Relaxed structures from a DFT study of Co at the Σ9 (221)[1-10] symmetric tilt grain boundary in fcc Ir

They can include metastable forms and reference structures, such as a clean host or a free molecule. Learned potentials proposed many of the starting structures, and made any amorphous part.

A bicrystal and its third vector (CoIr151, net moment 2.6 μB), relaxed in r2SCAN:
152
Lattice="5.4376 8.1564 0.0013 -5.4376 8.1564 0.0013 0.0001 0.004 24.944" pbc="T T T"
Ir -3.397 6.17 0.546
Ir -0.681 6.17 0.546
Ir 2.04 6.169 0.546
Ir -0.681 14.326 0.546
Ir -4.759 8.352 1.168
Ir -2.039 8.355 1.18
Ir 0.681 8.352 1.167
Ir 3.398 8.352 1.166
Ir -0.679 2.531 1.716
Ir -3.398 10.689 1.719
Ir -0.681 10.689 1.718
Ir 2.038 10.688 1.718
Ir -2.039 4.751 2.402
Ir 0.68 4.751 2.401
Ir -2.039 12.909 2.405
Ir 0.679 12.908 2.401
Ir -3.405 7.011 3.06
Ir -0.674 7.011 3.06
Ir 2.039 7.017 3.055
Ir -0.68 15.174 3.055
Ir 0.68 1.14 3.673
Ir -2.039 9.297 3.678
Ir 0.679 9.297 3.673
Ir 3.398 9.294 3.673
Ir -0.679 3.394 4.306
Ir 2.04 3.397 4.308
Ir -0.681 11.553 4.308
Ir 2.038 11.551 4.307
Ir -2.039 5.664 4.973
Ir 0.677 5.662 4.97
Ir 3.398 5.657 4.974
Ir 0.682 13.819 4.97
Ir -3.396 7.953 5.601
Ir -0.683 7.953 5.601
Ir 2.037 7.951 5.602
Ir 4.759 7.951 5.601
Ir 0.69 2.041 6.243
Ir -2.039 10.206 6.247
Ir 0.669 10.198 6.243
Ir 3.398 10.193 6.238
Ir -0.677 4.281 6.871
Ir 2.041 4.282 6.883
Ir -0.682 12.439 6.883
Ir 2.036 12.437 6.873
Ir -2.039 6.575 7.5
Ir 0.682 6.565 7.497
Ir 3.398 6.56 7.5
Ir 0.677 14.722 7.497
Ir 2.034 8.836 8.168
Ir 4.762 8.836 8.168
Ir -3.388 8.855 8.17
Ir -0.691 8.855 8.169
Ir 0.691 2.934 8.802
Co -2.039 11.088 8.821
Ir 0.668 11.091 8.802
Ir 3.398 11.095 8.798
Ir -3.403 5.217 9.409
Ir -0.676 5.217 9.409
Ir 2.046 5.2 9.409
Ir -0.687 13.357 9.409
Ir -4.759 7.48 10.063
Ir -2.039 7.489 10.061
Ir 0.68 7.48 10.065
Ir 3.398 7.477 10.063
Ir -3.392 9.701 10.741
Ir -0.686 9.701 10.74
Ir -0.68 1.539 10.753
Ir 2.039 9.696 10.755
Ir -2.039 3.883 11.295
Ir 0.688 3.88 11.292
Ir -2.039 12.034 11.285
Ir 0.67 12.037 11.292
Ir -3.401 6.062 11.918
Ir -0.678 6.062 11.918
Ir 2.043 6.062 11.921
Ir -0.684 14.219 11.921
Ir 0.683 1.995 13.014
Ir -2.039 10.145 13.002
Ir 0.676 10.152 13.014
Ir 3.399 10.151 13.015
Ir -3.398 7.964 13.63
Ir -0.68 7.964 13.63
Ir 2.038 7.969 13.629
Ir 4.759 7.969 13.628
Ir -2.039 5.63 14.183
Ir 0.68 5.631 14.187
Ir 3.398 5.635 14.19
Ir 0.68 13.788 14.187
Ir -0.678 3.41 14.868
Ir 2.04 3.412 14.87
Ir -0.681 11.568 14.87
Ir 2.037 11.566 14.869
Ir 0.681 1.145 15.522
Ir -2.039 9.303 15.517
Ir 0.678 9.302 15.522
Ir 3.399 9.301 15.521
Ir -3.398 7.025 16.138
Ir -0.681 7.025 16.138
Ir 2.039 7.026 16.139
Ir -0.679 15.182 16.139
Ir -2.039 4.767 16.771
Ir 0.679 4.769 16.773
Ir -2.039 12.925 16.774
Ir 0.68 12.925 16.773
Ir -0.68 2.5 17.437
Ir -3.399 10.657 17.44
Ir -0.68 10.657 17.439
Ir 2.039 10.656 17.439
Ir -4.758 8.368 18.07
Ir -2.039 8.369 18.067
Ir 0.679 8.368 18.069
Ir 3.398 8.368 18.069
Ir -3.399 6.124 18.702
Ir -0.679 6.124 18.702
Ir 2.039 6.125 18.704
Ir -0.68 14.281 18.704
Ir -2.039 3.881 19.338
Ir 0.68 3.881 19.339
Ir -2.039 12.037 19.34
Ir 0.68 12.037 19.339
Ir -0.68 1.592 19.967
Ir -3.398 9.749 19.97
Ir -0.68 9.749 19.969
Ir 2.039 9.748 19.968
Ir -4.758 7.48 20.634
Ir -2.039 7.481 20.633
Ir 0.679 7.48 20.636
Ir 3.398 7.48 20.634
Ir -3.399 5.224 21.268
Ir -0.68 5.224 21.268
Ir 2.039 5.224 21.27
Ir -0.68 13.38 21.27
Ir 0.679 2.947 21.886
Ir -2.039 11.103 21.886
Ir 0.68 11.103 21.886
Ir 3.398 11.103 21.886
Ir -3.398 8.838 22.539
Ir -0.681 8.838 22.538
Ir 2.039 8.838 22.537
Ir 4.758 8.838 22.538
Ir -2.039 6.616 23.222
Ir 0.679 6.618 23.224
Ir 3.398 6.618 23.222
Ir 0.68 14.774 23.224
Ir -0.679 4.282 23.775
Ir 2.039 4.281 23.777
Ir -0.679 12.437 23.777
Ir 2.039 12.439 23.776
Ir 0.679 2.097 24.395
Ir -2.039 10.254 24.397
Ir 0.68 10.254 24.395
Ir 3.398 10.256 24.395

A bicrystal and its third vector (CoIr75, net moment 3 μB), relaxed in r2SCAN:
76
Lattice="5.4376 0 0 2.7188 8.1564 0.0024 -0.0001 0.0072 24.93" pbc="T T T"
Ir 4.757 6.178 0.55
Ir 7.48 6.178 0.55
Ir 0.681 0.209 1.19
Ir 3.4 0.199 1.17
Ir 2.04 2.537 1.725
Ir 4.759 2.537 1.725
Ir 3.4 4.759 2.402
Ir 6.118 4.759 2.408
Ir 4.755 7.018 3.063
Ir 7.481 7.018 3.063
Ir 0.681 1.145 3.686
Ir 3.399 1.146 3.682
Ir 2.041 3.401 4.312
Ir 4.758 3.401 4.312
Ir 3.399 5.671 4.974
Ir 6.118 5.657 4.978
Ir 4.761 7.953 5.607
Ir 7.476 7.953 5.607
Ir 3.399 2.047 6.253
Ir 6.118 2.046 6.251
Ir 2.035 4.281 6.888
Ir 4.764 4.281 6.887
Ir 6.118 6.549 7.499
Ir 3.399 6.568 7.499
Ir 2.035 0.694 8.172
Ir 4.764 0.694 8.172
Ir 3.4 2.932 8.803
Co 6.118 2.929 8.818
Ir 2.038 5.199 9.406
Ir 4.76 5.198 9.405
Ir 3.399 7.488 10.06
Ir 6.118 7.477 10.059
Ir 2.031 1.54 10.736
Ir 4.768 1.54 10.736
Ir 3.4 3.878 11.276
Ir 6.118 3.879 11.277
Ir 2.04 6.059 11.915
Ir 4.759 6.059 11.914
Ir 0.681 1.99 12.994
Ir 3.399 1.997 13
Ir 4.759 7.968 13.619
Ir 7.477 7.968 13.619
Ir 3.399 5.635 14.181
Ir 6.118 5.637 14.184
Ir 2.041 3.413 14.86
Ir 4.758 3.413 14.86
Ir 0.681 1.15 15.507
Ir 3.4 1.149 15.51
Ir 4.759 7.029 16.132
Ir 7.478 7.029 16.132
Ir 3.399 4.774 16.762
Ir 6.118 4.771 16.761
Ir 2.04 2.506 17.43
Ir 4.759 2.506 17.43
Ir 0.68 0.219 18.056
Ir 3.399 0.219 18.059
Ir 4.758 6.131 18.694
Ir 7.478 6.131 18.694
Ir 3.399 3.887 19.33
Ir 6.118 3.888 19.33
Ir 2.04 1.601 19.958
Ir 4.759 1.601 19.958
Ir 3.399 7.491 20.628
Ir 6.118 7.491 20.627
Ir 2.04 5.236 21.258
Ir 4.759 5.236 21.258
Ir 3.399 2.958 21.877
Ir 6.118 2.958 21.877
Ir 2.04 0.696 22.528
Ir 4.759 0.695 22.528
Ir 3.399 6.626 23.209
Ir 6.118 6.629 23.214
Ir 2.04 4.294 23.768
Ir 4.759 4.294 23.767
Ir 3.399 2.112 24.388
Ir 6.118 2.109 24.388

A bicrystal and its third vector (CoIr37, net moment 2.6 μB), relaxed in r2SCAN:
38
Lattice="2.7188 0 -0.0001 0 8.1564 0.0065 -0.0006 0.0199 24.8976" pbc="T T T"
Ir 2.039 6.191 0.55
Ir 0.679 0.214 1.194
Ir 2.038 2.548 1.722
Ir 0.679 4.767 2.4
Ir 2.039 7.02 3.068
Ir 0.679 1.157 3.692
Ir 2.039 3.411 4.312
Ir 0.679 5.668 4.975
Ir 2.039 7.963 5.604
Ir 0.679 2.061 6.262
Ir 2.039 4.292 6.89
Ir 0.679 6.564 7.492
Ir 2.038 0.712 8.171
Co 0.679 2.924 8.804
Ir 2.038 5.186 9.379
Ir 0.68 7.482 10.046
Ir 2.039 1.53 10.719
Ir 0.68 3.875 11.228
Ir 2.039 6.049 11.894
Ir 0.678 2.015 12.966
Ir 2.036 7.987 13.582
Ir 0.678 5.661 14.162
Ir 2.037 3.437 14.83
Ir 0.678 1.171 15.474
Ir 2.037 7.054 16.104
Ir 0.678 4.795 16.732
Ir 2.038 2.527 17.398
Ir 0.678 0.242 18.029
Ir 2.037 6.154 18.664
Ir 0.678 3.91 19.299
Ir 2.037 1.625 19.929
Ir 0.678 7.514 20.598
Ir 2.037 5.257 21.228
Ir 0.678 2.982 21.849
Ir 2.037 0.718 22.499
Ir 0.678 6.648 23.177
Ir 2.038 4.318 23.743
Ir 0.678 2.133 24.357
